Simulation summary

According to G0W0 with the Bethe-Salpeter equation (from r2SCAN), monoclinic indium niobate [P2/c, #13] (remark: estimated for the indirect exciton, with the direct one at 4.53 eV) has a theoretical optical energy gap from BSE on top of G0W0 of 4.41 eV. According to G0W0 with the Bethe-Salpeter equation (from r2SCAN), ZnBeO2 [I-42d] has a theoretical optical energy gap from BSE on top of G0W0 of 5.12 eV, a lowest direct exciton energy (G0W0+BSE) of 5.12 eV and a theoretical exciton binding energy Eb accounted for in the optical band gap of 0.36 eV. According to G0W0 with the Bethe-Salpeter equation (from r2SCAN), trigonal ZnGeTeO₆ [P312, #149] (remark: estimated for the indirect exciton, with the direct one at 4.46 eV) has a theoretical optical energy gap from BSE on top of G0W0 of 4.31 eV. At the G0W0 with the Bethe-Salpeter equation (from r2SCAN) level, ScAsO3 [R3m] (remark: estimated for the indirect exciton, with the direct one at 5.97 eV) shows a theoretical optical energy gap from BSE on top of G0W0 of 5.65 eV. At the G0W0 with the Bethe-Salpeter equation (from r2SCAN) level, CaSc2O4 [Pnma] shows a theoretical optical energy gap from BSE on top of G0W0 of 5.59 eV, a lowest direct exciton energy (G0W0+BSE) of 5.59 eV and a theoretical exciton binding energy Eb accounted for in the optical band gap of 0.49 eV. At the G0W0 with the Wannier-Mott model (from r2SCAN) level, cubic magnesium silicide [Fm3̄m, #225] (remark: estimated for the indirect exciton, with the direct one at 2.66 eV, and with the binding by the Wannier-Mott model) shows a theoretical optical energy gap from BSE on top of G0W0 of 0.76 eV. As measured, it has a band gap of 0.77 eV (cubic). At the G0W0 with the Bethe-Salpeter equation (from r2SCAN) level, triclinic Y₄Al₄O₁₁ [P1, #1] (remark: estimated for the indirect exciton, with the direct one at 3.34 eV) shows a theoretical optical energy gap from BSE on top of G0W0 of 3.13 eV. According to G0W0 with the Bethe-Salpeter equation (from r2SCAN), monoclinic K₂Ti₃O₇ [P2₁/m, #11] has a theoretical optical energy gap from BSE on top of G0W0 of 4.06 eV, a lowest direct exciton energy (G0W0+BSE) of 4.12 eV and a theoretical exciton binding energy Eb accounted for in the optical band gap of 1.11 eV.